Q: What does r2SCAN+rVV10 give for C3H3IO2 (Cmce)?
A: The I-site V_zz is 104 ×10²¹ V/m², the I-site field-gradient asymmetry parameter is 0.15, the magnitude of e²qQ/h at the I site is 1725 MHz and the highest I NQR frequency is 515 MHz.

Q: What does r2SCAN meta-GGA give for CrCo7 (P-6m2)?
A: The Cr-site V_zz is -0.70 ×10²¹ V/m², the Cr-site field-gradient asymmetry parameter is 0.00, the magnitude of e²qQ/h at the Cr site is 2.54 MHz and the highest Cr NQR frequency is 1.27 MHz.

Task: estimate the r2SCAN meta-GGA result for Sr2PtCu3Sn4 (P-4m2).
Answer: Sr-site V_zz -0.86 ×10²¹ V/m², Sr-site field-gradient asymmetry parameter 0.58, magnitude of e²qQ/h at the Sr site 6.35 MHz and highest Sr NQR frequency 1.03 MHz

Q: What does r2SCAN+rVV10 give for Th5GeSe4 (Immm)?
A: The Ge-site V_zz is 2.37 ×10²¹ V/m², the Ge-site field-gradient asymmetry parameter is 0.33, the magnitude of e²qQ/h at the Ge site is 11.2 MHz and the highest Ge NQR frequency is 1.86 MHz.

Task: estimate the r2SCAN meta-GGA result for LuPt2Si2 (P4/nmm).
Answer: Lu-site V_zz 8.03 ×10²¹ V/m², Lu-site field-gradient asymmetry parameter 0.00, magnitude of e²qQ/h at the Lu site 678 MHz and highest Lu NQR frequency 145 MHz

Task: estimate the r2SCAN meta-GGA result for CrFeB2 (Amm2).
Answer: Cr-site V_zz -2.27 ×10²¹ V/m², Cr-site field-gradient asymmetry parameter 0.17, magnitude of e²qQ/h at the Cr site 8.23 MHz, highest Cr NQR frequency 4.14 MHz, Fe-site V_zz -2.37 ×10²¹ V/m² and Fe-site field-gradient asymmetry parameter 0.43

Task: estimate the r2SCAN+rVV10 result for YbMg2Bi2 (P-3m1).
Answer: Mg-site V_zz -0.06 ×10²¹ V/m², Mg-site field-gradient asymmetry parameter 0.00, magnitude of e²qQ/h at the Mg site 0.273 MHz, highest Mg NQR frequency 0.082 MHz, Bi-site V_zz 5.00 ×10²¹ V/m² and Bi-site field-gradient asymmetry parameter 0.00

Task: estimate the r2SCAN meta-GGA result for SrNiIn3 (I4mm).
Answer: Sr-site V_zz 2.86 ×10²¹ V/m², Sr-site field-gradient asymmetry parameter 0.00, magnitude of e²qQ/h at the Sr site 21.1 MHz and highest Sr NQR frequency 3.51 MHz

Q: What does r2SCAN meta-GGA give for ScZn17Al (R3m)?
A: The Sc-site V_zz is 0.97 ×10²¹ V/m², the Sc-site field-gradient asymmetry parameter is 0.00, the magnitude of e²qQ/h at the Sc site is 5.14 MHz, the highest Sc NQR frequency is 1.10 MHz, the Al-site V_zz is 0.38 ×10²¹ V/m² and the Al-site field-gradient asymmetry parameter is 0.00.

Task: estimate the r2SCAN+U+rVV10 result for Ag6CuCl8 (P-1).
Answer: Cu-site V_zz -10.7 ×10²¹ V/m², Cu-site field-gradient asymmetry parameter 0.03, magnitude of e²qQ/h at the Cu site 57.1 MHz and highest Cu NQR frequency 28.6 MHz

Task: estimate the r2SCAN+U+rVV10 result for KAgMnI4 (I-4).
Answer: K-site V_zz 0.46 ×10²¹ V/m², K-site field-gradient asymmetry parameter 0.00, magnitude of e²qQ/h at the K site 0.678 MHz, highest K NQR frequency 0.339 MHz, Ag-site V_zz 2.11 ×10²¹ V/m² and Ag-site field-gradient asymmetry parameter 0.00

Q: What does r2SCAN meta-GGA give for Zr6MoIn (R-3)?
A: The Zr-site V_zz is 9.58 ×10²¹ V/m², the Zr-site field-gradient asymmetry parameter is 0.71, the magnitude of e²qQ/h at the Zr site is 40.8 MHz, the highest Zr NQR frequency is 11.3 MHz, the Mo-site V_zz is 3.48 ×10²¹ V/m² and the Mo-site field-gradient asymmetry parameter is 0.00.